crystal; system; functional; remark; result
amorphous Y2Si2O7; reaction Y-O + H2O → Y-OH + H-O of one molecule with one Y-O bond, at one 2.19 Å bond picked as typical, with the attacked Y bonded to 7 O, and the leaving O to 1 Si and 2 Y at angles of 108° and 141° to the bond; r2SCAN+rVV10; "barely checked against measurements; a learned potential made the glass; other bonds change too; probably about 0.2 eV too low, to judge by coupled cluster on molecules; the search is unsure in glasses with a metal; the attacked bond doesn't fully break"; "ETS (vs. free gas + empty glass) 0.61 eV; energy barrier relative to the most stable pre-reaction complex at the bond 0.33 eV"
Si (silicon); Ga_{Si}–C_{i} complex, net spin 0 μB at charge +1 and 1 μB at charge 0, in a metastable form at charge 0; DD-r2SCAN; "it has rearranged away from the named sites; one vibration describes it poorly; such values missed their lab check"; "Huang–Rhys factor in charge state +1, starting from the geometry of charge state 0 41; effective phonon energy ħΩ in charge state +1, along the +1/0 configuration coordinate 11 meV; effective phonon energy ħΩ in charge state 0, along the +1/0 configuration coordinate 11 meV; 0 K emission peak width (FWHM) for capture of a VBM hole by the 0 charge state 0.07 eV"
free-standing brookite TiO2(100) slab with 6 cation layers; indexed on a 9.2 × 5.4 × 5.1 Å cell, with 1 NH3 taken up on each face per 28 Å² cell; r2SCAN+rVV10; not checked against measurements; "⟨M–NH3⟩ bond length for surface NH3 on 1 metal center 2.21 Å; ⟨q_Bader⟩ of μ_1-NH3 at the surface 0.09 e; average bond length of 2-fold coordinated surface O 1.86 Å; mean net Bader charge of surface O coordinated to 2 metal atoms -1.12 e; average bond length of 3-fold coordinated surface O 1.95 Å; mean net Bader charge of surface O coordinated to 3 metal atoms -1.17 e"
reaction N2H4* → 2 NH2* on Ru(0001) precovered with 1.3 (EtCp) per nm²; 1.59 nm² cell; r2SCAN+rVV10//rev-vdW-DF2; "the same calculation in rev-vdW-DF2 missed its lab check on clean surfaces' barriers; any barrier to entering the layer is left out"; TS energy vs. gas-phase reactant -1.20 eV
amorphous InGaZnO4 (cooled at 270 K/ps); "In atom (bonded to 5 O; to 6 O without the defect; 2.12 Å from the defect) at an O vacancy (charge +2; the missing O was bonded to 1 In, 1 Ga and 1 Zn; nearest metals Zn at 1.7 Å, In at 2.1 Å, Ga at 2.9 Å, Zn at 3.2 Å and Zn at 3.5 Å)"; r2SCAN; "such values missed their lab check, which had only other elements; a learned potential made the glass; includes a lasting rearrangement of the glass"; "¹¹⁵In quadrupole coupling C_Q (eQV_zz/h) 170 MHz; EFG asymmetry parameter η 0.47"
Si vacancy with added 2 H near the interface of SiO2 on 4H-SiC(11-20); 2.3 Å into the 4H-SiC from interface 1; HISS; "one site in one model; the same calculation in HSE06 missed its lab check"; position of the -1/-2 charge transition level relative to the valence-band maximum of 4H-SiC 2.80 eV
amorphous HfO2 with 6.7 OH/nm²; "MoO2Cl2 adsorbed on a full inhibitor layer of acetic acid (bound by AcOH + OH* → C2H3O2* + H2O; 6.7 per nm²), 1.19 nm² cell"; transition-state theory on HSE06-D3(BJ)//r2SCAN+rVV10; "not checked against measurements; one patch of a glass that a learned potential made; with estimated vibrations"; "activation energy for molecular desorption from the Arrhenius equation at 400 °C 1.09 eV; log10 of the molecular desorption rate constant in s⁻¹ at 250 °C 7.4; log10 of the molecular desorption rate constant in s⁻¹ at 400 °C 9.8; log10 of the molecular desorption rate constant in s⁻¹ at 550 °C 11.3"
gaseous Et2S2; name: diethyl disulfide; r2SCAN-D4//ωB97X-D3(BJ); -; adiabatic ionization energy 7.60 eV
substrate-free Hf0.5Zr0.5O2 film with a thickness of 2 cation layers, cut parallel to the (001) plane of the polar Pca21 crystal; polar axis c, Hf and Zr in alternate planes, with 1 × (OH⁻ added on the positive face and H⁺ added on the negative face) per 26 Å² cell; PBEsol on r2SCAN+rVV10 geometries; "not checked against measurements; it may have no barrier to the lower form; only metastable"; "E_surf (mean of both faces, relative to the crystal and free H2O at 0 K) 1.1 J/m²; E_form from bulk monoclinic P21/c and free molecular H2O at 0 K 948.6 meV per cation"
amorphous Al2O3 with 7.2 OH per nm²; reaction GeCl4 → GeCl3* + Cl*, 1.11 nm² cell; HSE06-D3(BJ)//r2SCAN+rVV10; "not checked against measurements; a product has no bond to the surface, and might desorb; one patch of a glass that a learned potential made; the slab has a lower form"; ΔEr for forming the adsorbed products from the non-interacting reactants -1.19 eV
dissociative ionization of gas-phase TaClBr2 by electron impact to give TaClBr⁺ + Br + 2e⁻; -; CCSD(T)//ωB97X-D3(BJ); "not checked against measurements; a ground state's spin is unsure"; thermochemical threshold at 0 K 11.73 eV
the reaction COOH* → CO2* + H* on Al-terminated Al3Ti(110); -; optB88-vdW//rev-vdW-DF2; not checked against measurements; energy of reaction with all species adsorbed separately -0.43 eV
a 2-atom Rh cluster on Ta(110); lowest form found, unreacted with the surface; RPBE; the same calculation in r2SCAN+rVV10 missed its lab check; "energy released per atom when isolated adatoms aggregate into the cluster (positive if exothermic) -0.10 eV; E_(N−1) + E1 − EN (adsorbed clusters and isolated adatom) -0.20 eV; formation energy per atom relative to the bulk metal -1.07 eV; E_bind per atom, free-atom reference (positive = stable) 6.05 eV"
amorphous ternary oxide containing gallium and zinc in a mole ratio of 1 to 5; "Zn atom (neighbours O at 1.96, 1.99, 2.00 and 2.02 Å; nearest metal Ga at 2.94 Å; 4.1 Å from the defect) at interstitial H (charge 0; as H on metal; nearest metals Zn at 1.7 Å, Zn at 1.7 Å, Zn at 2.4 Å, Ga at 3.0 Å and Ga at 3.3 Å)"; HSE06 on r2SCAN geometries; "a learned potential made the glass; the isotropic part lacks core polarization; this form is never the stable one in HSE06"; "a_iso(⁶⁷Zn) -7.2 MHz; ⁶⁷Zn HFC tensor principal value of least magnitude -5.9 MHz; intermediate-magnitude principal value of the ⁶⁷Zn hyperfine tensor -7.3 MHz; principal ⁶⁷Zn hyperfine coupling constant of largest magnitude -8.4 MHz"
low-cristobalite SiO2(101) with 4.9 single silanol groups per square nanometre; "reaction O-AlEt2* + H2O + H2O → O-AlEt(OH)* + C2H6 + H2O (co-reactant's ligand exchange; following O-H* + AlEt3 → O-AlEt2* + C2H6; the grafted Al is bonded to one O and one OH of the surface), 1.63 nm² cell"; r2SCAN+rVV10; -; lower bound on the TS imaginary frequency 549 cm^-1
the gas-phase dissociative ionization e⁻ + GeHF2Cl → GeF2Cl + H⁺ + 2 e⁻; -; ωB97M-V//ωB97X-D3(BJ); not checked against measurements; thermochemical threshold at 0 K 16.91 eV